DFT results

We ran r2SCAN meta-GGA on orthorhombic silver aluminate and found that its maximum polar-mode LO frequency ωLO is 911 cm-1.

We ran r²SCAN and r²SCAN+rVV10 on Ba5As2O2 in Ima2 (remark: signs depend on the cell's orientation) and found that its ionic Pockels tensor component r23^ion is 3.39 pm/V, its ionic Pockels tensor component r51^ion is 3.10 pm/V, its ionic Pockels tensor component r33^ion is 1.48 pm/V, its ionic Pockels tensor component r42^ion is 0.64 pm/V and its ionic Pockels tensor component r13^ion is 1.54 pm/V.

We ran r2SCAN meta-GGA on YMnS3 in Pnma and found that its mean phonon frequency is 200 cm-1, its Debye temperature θD from the average phonon frequency is 384 K, its widest gap in the phonon density of states is 0 cm-1, its vibrational energy at 0 K is 37.3 meV per atom and its heat capacity per unit mass at constant volume and 298 K is 0.476 kJ/(kg K).

We ran HSE06+SOC on electrons as charge carriers in Ba3NF3 in P2_1/m and found that its Seebeck coefficient at 600 K and a carrier concentration of 1e+18 cm⁻³ is -582 uV/K, its Seebeck coefficient at 600 K and a carrier concentration of 1e+19 cm⁻³ is -384 uV/K, its Seebeck coefficient at 600 K and a carrier concentration of 1e+20 cm⁻³ is -190 uV/K and its Seebeck coefficient at 600 K and a carrier concentration of 1e+21 cm⁻³ is -59 uV/K.

When electrons as charge carriers in BiZn2VO6 in P-1 is calculated with r²SCAN+SOC, the maximum power factor divided by relaxation time at room temperature is 12 ×10¹⁰ W/(m K² s), the maximum power factor divided by relaxation time at 600 K is 16 ×10¹⁰ W/(m K² s) and the maximum power factor divided by relaxation time at 900 K is 17 ×10¹⁰ W/(m K² s).

When Ca4NiO6 in R-3c (absolute temperature 600 K) is calculated with r²SCAN+U, the intragrain lattice thermal conductivity along a for a grain size of 100 nm is 2.4 W m⁻¹ K⁻¹, the b-axis lattice thermal conductivity of a single 100 nm grain is 2.4 W m⁻¹ K⁻¹ and the lattice contribution to the thermal conductivity along c within one grain of size 100 nm is 3.1 W m⁻¹ K⁻¹.

We ran r2SCAN meta-GGA on Y2CSe in R-3m (absolute temperature 600 K) and found that its phonon frequency below which 50% of the heat is carried for a grain size of 100 nm is 107 cm-1 and its phonon frequency below which 90% of the heat is carried for a grain size of 100 nm is 185 cm-1.

We ran r2SCAN meta-GGA on the Nb(3d) photoemission peak of AuCd-type NbPt (reference: niobium, in space group 229) and found that its core-level binding energy referenced to the Fermi level is 203.20 eV, its ΔBE is 0.90 eV, its initial-state shift is 0.99 eV and its final-state screening contribution to the chemical shift is -0.09 eV.